Calculated properties

TaIr2Zn (I4/mmm) by r2SCAN → modulus of elasticity 298 GPa
MnAl2 (I4/mmm) by r2SCAN → modulus of elasticity 147 GPa
AcNbO4 (I41/a) by r2SCAN+rVV10 → modulus of elasticity 89 GPa